Simulation summary

- D023 MnPd3: r2SCAN incompressibility 162 GPa
- La3SbN2 [Pmmn], (001) surface: r2SCAN+rVV10 vacuum work function 2.45 eV
- FeZrNbO6 [P42nm]: r2SCAN+U net spin moment 0.00 μ_B/atom
- TiMn [Pm-3m]: r2SCAN formation energy per atom -0.12 eV per atom
- MnFeB3 [Cmcm], (151) surface: r2SCAN vacuum work function 4.64 eV
- BaSn3 [I4/mmm]: r2SCAN modulus of rigidity 25 GPa, Young's modulus E 61 GPa
- Nd3RuO7 [Amm2]: r2SCAN (remark: 4f moments left out) net spin moment 0.00 μ_B/atom
- Na3PdIn3O8 [C2/m], (11-1) surface: r2SCAN (remark: may be polar) surface energy per unit area 0.90 J/m2
- pyrite-type MgSe2 [Pa-3], (100) surface: r2SCAN+rVV10 VBM depth below vacuum 5.68 eV
- Al2SiSe [I-42d], (101) surface: r2SCAN+rVV10 (remark: may be polar) surface energy per unit area 1.03 J/m2
- RaF2 [Fm-3m]: r2SCAN+rVV10 volumetric mass density 6.83 g/cm³, ΔE vs. competing phases -811 meV/atom, cohesive energy E_c 5.26 eV per atom [experimental value: density 6.7 g/cm³ (cubic, 298 K)]
- CoNi4 [I4/mmm]: r2SCAN with spin-orbit coupling in second variation r2SCAN orbital moment on the atom with the largest magnetic moment 0.080 μB